First-principles data

| Formula | Space group | System | Functional | Remark | Directional harmonic mean hole mass ⟨1/mh*⟩⁻¹ [m_e] |
|---|---|---|---|---|---|
| C₇H₃IN₄ | #4 | 4.5 GPa | HSE06+D3(BJ) | doubtful | 1.234 |
| Y2OS2 | P4/nmm | - | HISS | doubtful | 0.989 |
| ordered Zr₀.₅Ti₀.₅GeO₄ | #82 | - | optB86b-vdW | doubtful | 1.620 |
| C₆H₇NO₃ | #11 | 1.5 GPa | r2SCAN+rVV10 | doubtful | 2.160 |